Calculations on an In atom (bonded to 4 O; 3.31 Å from the defect) at an O vacancy with one H 3.4 Å away (charge -1; as H on metal; the missing O was bonded to 3 In and 1 Ga; the metals nearest to the vacant site are In at 1.5 Å, In at 2.0 Å, Ga at 2.2 Å, In at 3.3 Å and Ga at 3.6 Å) in amorphous In-Ga oxide (In:Ga = 1:1) with LAK on r2SCAN geometries (remark: such values missed their lab check, which had only other elements; a learned potential made the glass; metals trap two of the electrons, and in HSE06 such forms are almost never as stable as charge +1) yield a nuclear quadrupole interaction constant C_Q(¹¹⁵In) of 410 MHz. With spin-polarized r2SCAN+rVV10 on geometries relaxed without spin, we obtain for a shorted capacitor of wurtzite Al0.86B0.14N (0001) between N-ended VN(111) electrodes (8 cation planes thick, ordered alloy with zigzag chains of the rarer cation, rock-salt VN strained to fit the film, single domain) (remark: the same calculation in HSE06 missed its lab check; an electrode reconstructed; an interface reacted; sensitive to spin) a conduction-band offset from the electrode Fermi level (P away from the interface) of 3.95 eV, an electron Schottky barrier height with polarization pointing toward the interface of 3.70 eV, a hole barrier height for polarization directed away from the interface of 1.18 eV and a depth of the valence-band maximum below the electrode Fermi level (P toward the interface) of 1.43 eV. Calculations on the gas-phase protolysis Al(C2H5)I2 + HI → AlI3 + C2H6 with ωB97M-V//ωB97X-D3(BJ) (remark: this method missed its lab check on activation energies) yield a ΔH‡(298 K) relative to separated reactants on the singlet surface of 20.6 kJ/mol. With r2SCAN molecular dynamics, we obtain for one impact of a neutral 25 eV Xe atom on reconstructed variant of F-bearing amorphous SiO2 (0° incidence (along the normal), aimed 0.1 Å from the top Si atom, passing an F 0.8 Å above the top at 0.89 Å and an Si 0.4 Å below the top at 0.10 Å, slab temperature 0 K, depths from the uppermost host atom, positive into the slab) (remark: one trajectory, not a mean; a learned potential made the glass) an instantaneous penetration depth of the projectile at 1.3 fs of -4.37 angstrom, an instantaneous penetration depth of the projectile at 11.6 fs of -3.74 angstrom, an instantaneous penetration depth of the projectile at 22.4 fs of -3.09 angstrom, an instantaneous penetration depth of the projectile at 33.6 fs of -2.45 angstrom, an instantaneous penetration depth of the projectile at 46.3 fs of -1.81 angstrom and an instantaneous penetration depth of the projectile at 62.8 fs of -1.16 angstrom. Calculations on aqueous-phase [Au(SO4)2(H2O)2]− (square planar, singlet, ligand bound by 2 sulfuryl O; ligand, in any protonation state: sulfate) with B3LYP-D4/C-PCM with no outer waters yield a harmonic frequency of the highest-energy normal mode of 3706 cm^-1. Calculations on Ag incorporated on the Si sublattice (AgSi) in β-silicon nitride (charge +1, spin 2, about Cs symmetry, nucleus: Ag with 4 N at 2.02 to 2.05 Å, part of the defect, 2.03 Å from the atom with the most spin) with r2SCAN on HSE06 geometries (remark: the ground state is unsure) yield a spin density integrated over the atom's Voronoi cell of 0.655 electrons. With RPBE ΔSCF on r2SCAN+rVV10 geometries, we obtain for a Cl atom (bonded to 3 Rh of the surface; one of 2 alike) of reacted MoOCl4 (split into Cl2MoO (on Rh) and 2 × Cl (on Rh)) on clean Rh(111) surface (surface coverage 1.01 nm⁻²) (remark: not checked against measurements; other products may be lower) a BE(Cl 2p3/2) + Φ(adsorbate-free surface) − BE(Cl 2p3/2, Cl bonded to Mo in MoOCl4 gas) of -2.06 eV. With r2SCAN meta-GGA, we obtain for Mg on Hf's site next to N on O's site in HfZrO4 (Pc) (polar orthorhombic phase, Hf and Zr in alternate (001) planes, charge +3, at a 3-fold site of O, C1 symmetry, local vibrational mode: the 2nd highest of 3, an asymmetric O-N-O stretch) a fractional contribution of the defect's nitrogen atom to the kinetic energy of the mode of 0.62, a fraction of the mode's kinetic energy on one O atom 1.27 Å from the defect N atom of 0.20 and a fraction of the mode's kinetic energy on one O atom 1.26 Å from the defect N atom of 0.17.